| Formula | Space group | System | Functional | Remark | Result |
|---|---|---|---|---|---|
| MgPd2Sb | Fm-3m | (110) surface, 6.8 Å film | DFT-PBEsol | - | workfunction 4.41 eV |
| Hf4VC5 | I4/mmm | (001) facet, film 11.2 angstroms in thickness | rev-vdW-DF2 | - | workfunction 4.30 eV |
| Ba2SrNBi | P4/mmm | Li_i× defect, supercell size: 30 atoms, reference: pure elements | DFT-r2SCAN | doubtful | defect formation enthalpy ΔH_f 0.98 eV |
| ScVCr2O6 | R3 | Cr_Sc× defect, supercell size: 40 atoms, reference: pure elements | DFT-r2SCAN | - | defect formation enthalpy ΔH_f 3.23 eV |
| Pt2NiAl3 | R3m | - | DFT-HSE06 | - | DOS near E_F (about ±0.4 eV) 0.355 states/eV per atom |
| orthorhombic caesium permanganate | - | (001) facet, film 7.9 angstroms in thickness | DFT-r2SCAN | - | IP 7.53 eV |
| V6IrAl | Pm-3 | Va_V× defect, 32-atom supercell | LAK | - | DOS near E_F (about ±0.4 eV) 0.859 states/eV per atom |
| ordered Sn0.5Ge0.5O2 | I41md | - | DFT-HSE06 | - | computed energy gap 3.15 eV |